DFT results

crystal & system & method & remark & result \\
\hline
interstitial O in a stack of amorphous HfO2 and amorphous SiO2 between TiN(001) electrodes with 1.7 more O per nm² & 4.2 Å from the electrode's outer plane at interface 1 (with the amorphous HfO2), in the amorphous HfO2, 8.6×10¹³ per cm² & DFT (r2SCAN) & one site in one model; the defect moves or rebonds away from this site & number of Bader electrons that the electrode gains from the defect -0.90; Bader charge of the O atom -1.28 e; length of the O atom's shortest bond, to Hf 2.010 Å \\
N on O's site in a stack of amorphous SiO₂ between TaN(001) electrodes with 4.0 more O per nm² & distance to the outermost electrode plane 9.5 Å, interface 1, in am-SiO₂, coordination 2 Si, sheet density 8.0×10¹³ cm⁻² & hybrid DFT (HSE06) & one site in one model; a level is partly filled, so the charge isn't a whole one & number of Bader electrons that the electrode gains from the defect -0.38; Bader charge of the N atom -2.25 e \\